First-principles data

formula	symmetry	case	theory	remark	result
SiO2(101) (α-cristobalite) with 4.9 F nm⁻²	-	ligand transfer F* + AlCl2(CH3) → Cl* + AlFCl(CH3), which hands Cl to a top Si atom (originally bonded to 3 O and 1 F), periodic surface cell, 1.63 nm² in area	transition-state theory on r²SCAN+rVV10	this method missed its lab check on barriers; a higher saddle may lie on the way; the products lie above the transition state	log10 of the rate per vacant site in s⁻¹ for barrier crossing from the gas phase, 1 Torr and 150 °C -3.1; log10 of the rate per vacant site in s⁻¹ for barrier crossing from the gas phase, 1 Torr and 250 °C -2.5; log10 of the rate per vacant site in s⁻¹ for barrier crossing from the gas phase, 1 Torr and 350 °C -2.1; log10 k (k in s⁻¹) at 150 °C, starting from the adsorbed state 1.7; log10 k (k in s⁻¹) at 250 °C, starting from the adsorbed state 3.6; log10 k (k in s⁻¹) at 350 °C, starting from the adsorbed state 4.9
HfO2	Pca21	B on Hf's site	r2SCAN meta-GGA	-	Bader charge on B for defect charge state q = +3 2.43 e; Bader charge on B for defect charge state q = +2 2.42 e; Bader charge on B for defect charge state q = +1 2.42 e; Bader charge on B for defect charge state q = -1 2.41 e
gas-phase reaction between WO2Cl2 and SiH4 yielding the addition product W(SiH3O)(OH)Cl2	-	-	transition-state theory with Eckart tunneling on ωB97M-V//ωB97X-D3(BJ)	not checked against measurements; needs a change of spin, so may be far slower; may be far slower at low pressure; a path in another spin may be far faster; strong spin-orbit coupling is left out	base-10 logarithm of the high-pressure-limit probability of reaction per collision on the singlet potential energy surface at 100 °C -34.4; base-10 logarithm of the high-pressure-limit probability of reaction per collision on the singlet potential energy surface at 200 °C -28.1; base-10 logarithm of the high-pressure-limit probability of reaction per collision on the singlet potential energy surface at 300 °C -24.0; base-10 logarithm of the high-pressure-limit probability of reaction per collision on the singlet potential energy surface at 400 °C -21.1
Al2O3	R-3c	corundum-type structure, in shear on (11-20) along [1-100], other stresses relaxed	r2SCAN meta-GGA	past the first instability in r2SCAN	lowest vibrational frequency of a small supercell strained 17.5% in shear (rigid translations removed, imaginary shown as negative) 4.64 THz